| Compound | Space group | Case | Method | Remark | Result |
|---|---|---|---|---|---|
| W2SeTe3 | P3m1 | -2.4% biaxial strain in the (0001) plane, other dimensions held | SevenNet-l3i5+D3(BJ) (machine-learned potential) | - | energy relative to the unstrained cell 15.79 meV/atom; mean in-plane stress, positive in tension -4.706 GPa |
| ordered Si0.5Sn0.5 | Imm2 | -1.2% equibiaxial strain in (001) | MACE-MPA-0+D3(BJ) (machine-learned potential) | - | energy relative to the unstrained cell 1.738 meV/atom; mean in-plane stress, positive in tension -0.874 GPa |
| Sr2LaNbO6 | Pmm2 | +1.5% equibiaxial strain in (001) | PET-OMat-S (machine-learned potential) | - | energy relative to the unstrained cell 2.498 meV/atom; mean in-plane stress, positive in tension 1.372 GPa |
| Ni3Sn2Bi2 | Cm | +2% uniaxial strain along [100] | SevenNet-0 (machine-learned potential) | - | energy relative to the unstrained cell 1.131 meV/atom; uniaxial stress, positive in tension 0.780 GPa |
| ordered InP0.25As0.75 | Pmm2 | +2.4% equibiaxial strain in (001) | vdW-DF-cx | - | energy relative to the unstrained cell 6.617 meV/atom; mean in-plane stress, positive in tension 1.542 GPa |
| Ga3AlPAs3 | Cm | +0.8% biaxial strain in the (010) plane | GFN1-xTB (tight binding) | - | energy relative to the unstrained cell 0.993 meV/atom; mean in-plane stress, positive in tension 0.849 GPa |
| PtH4 | I41md | -2% equibiaxial strain in (001) | PET-OMAD-S (machine-learned potential) | - | energy relative to the unstrained cell 1.640 meV/atom; mean in-plane stress, positive in tension -1.664 GPa |
| ordered AuIn0.5Ga0.5O2 | C2/m | -2% strain applied along the [001] axis | r²SCAN | - | energy relative to the unstrained cell 2.908 meV/atom; uniaxial stress, positive in tension -3.486 GPa |
| GaAl2Sb3 | P3m1 | under biaxial strain of +2.4% in the (10-10) plane, other dimensions fixed | PET-OMAD-S+D3(BJ) (machine-learned potential) | - | energy relative to the unstrained cell 12.53 meV/atom; mean in-plane stress, positive in tension 2.813 GPa |
| ordered Ge0.0625Si0.9375 | Amm2 | under biaxial strain of +1.5% in the (010) plane, other dimensions fixed | Tersoff (force field) | - | energy relative to the unstrained cell 6.192 meV/atom; mean in-plane stress, positive in tension 3.223 GPa |
| K3Sb2Cl9 | P321 | -3% equibiaxial strain in (0001) | MACE-MPA-0 (machine-learned potential) | - | energy relative to the unstrained cell 3.159 meV/atom; mean in-plane stress, positive in tension -0.496 GPa |
| Rb5Cl3Br2 | Immm | +1% biaxial strain in the (001) plane, other dimensions held | GGA-PBEsol | - | energy relative to the unstrained cell 0.309 meV/atom; mean in-plane stress, positive in tension 0.343 GPa |
| ordered Mg0.5Cd0.5Te | P-4m2 | -1.2% strain applied along the [001] axis | PBE+D3(BJ) | - | energy relative to the unstrained cell 0.315 meV/atom; uniaxial stress, positive in tension -0.231 GPa |
| Mg2AuAg | Fm-3m | under biaxial strain of +3% in the (111) plane, other dimensions fixed | revPBE | doubtful | energy relative to the unstrained cell 17.17 meV/atom |
| ordered CdS0.5Te0.5 | P3m1 | +4.5% equibiaxial strain in (0001) | Stillinger-Weber (force field) | - | energy relative to the unstrained cell 34.30 meV/atom; mean in-plane stress, positive in tension 4.062 GPa |
| Ba3SnO4 | - | 2D form, uniaxially strained by +2% along a shortest lattice vector | CHGNet 0.3.0 (machine-learned potential) | doubtful: it relaxed to a cell whose proportions differ from the given one's by over 8% | energy relative to the unstrained cell 1.052 meV/atom; uniaxial stress, positive in tension 0.252 N/m |
| Al2CTe | R3m | +4.5% shear strain between [1-100] and [0001] | PET-OMat-S (machine-learned potential) | - | energy relative to the unstrained cell 2.293 meV/atom; shear stress 0.864 GPa |
| spinel CoRh2O4 | - | +1% equibiaxial strain in (001) | MACE-MPA-0 (machine-learned potential) | - | energy relative to the unstrained cell 1.205 meV/atom; mean in-plane stress, positive in tension 1.736 GPa |
| Ga2AlAs3 | P3m1 | -1.6% equibiaxial strain in (10-10) | PET-OMAD-S (machine-learned potential) | - | energy relative to the unstrained cell 4.906 meV/atom; mean in-plane stress, positive in tension -2.185 GPa |
| alpha-Zn3P2 | P42/nmc | +1.5% biaxial strain in the (100) plane | PET-OMat-S (machine-learned potential) | - | energy relative to the unstrained cell 3.233 meV/atom; mean in-plane stress, positive in tension 1.817 GPa |
| ordered CdS0.25Se0.5Te0.25 | P3m1 | +1% equibiaxial strain in (0001) | PET-OMAD-S (machine-learned potential) | - | energy relative to the unstrained cell 1.527 meV/atom; mean in-plane stress, positive in tension 0.808 GPa |
| In4GaAlP6 | Cm | +3% strain applied along the [100] axis | PET-MAD-S 1.6 (machine-learned potential) | - | energy relative to the unstrained cell 4.738 meV/atom; uniaxial stress, positive in tension 2.187 GPa |
| LiCl | P63mc | under +1.5% shear between [0001] and [11-20] | PET-MAD-S 1.6 (machine-learned potential) | - | energy relative to the unstrained cell 0.129 meV/atom; shear stress 0.124 GPa |
| A-type Lu2O3 | P-3m1 | +1.6% uniaxial strain along [0001], other dimensions held | GGA-PBE | doubtful | energy relative to the unstrained cell 1.753 meV/atom |
| MgZn2O3 | Cmc21 | -3% equibiaxial strain in (001) | PET-MAD-S 1.6 (machine-learned potential) | - | energy relative to the unstrained cell 15.11 meV/atom; mean in-plane stress, positive in tension -7.037 GPa |
| ordered W0.25Mo0.75Se0.25Te1.75 | Pm | +1.6% equibiaxial strain in (001) | r²SCAN+D3(BJ) | doubtful | energy relative to the unstrained cell 5.578 meV/atom |
| TiSn2SSe5 | P3m1 | +3% strain applied along the [11-20] axis | r²SCAN+D3(BJ) | - | energy relative to the unstrained cell 6.831 meV/atom; uniaxial stress, positive in tension 2.983 GPa |
| 3C-AlN | - | +1.5% strain applied along the [111] axis | PET-OMat-S (machine-learned potential) | - | energy relative to the unstrained cell 2.957 meV/atom; uniaxial stress, positive in tension 5.953 GPa |
| InGa4Al3N8 | Cm | +3% uniaxial strain along [001], other dimensions held | GGA-PBE | - | energy relative to the unstrained cell 9.910 meV/atom; uniaxial stress, positive in tension 8.960 GPa |
| ordered Cs0.5Rb0.5I4 | Pc | +2% equibiaxial strain in (001) | GGA-PBE | - | energy relative to the unstrained cell 0.858 meV/atom; mean in-plane stress, positive in tension 0.132 GPa |
| ordered ZnSe0.5S0.5 | P-4m2 | under biaxial strain of +2% in the (001) plane, other dimensions fixed | GGA-PBE | - | energy relative to the unstrained cell 7.689 meV/atom; mean in-plane stress, positive in tension 2.681 GPa |
| Li3Al2Bi2 | C2/m | -0.8% equibiaxial strain in (100) | GGA-PBEsol | doubtful | energy relative to the unstrained cell 0.471 meV/atom |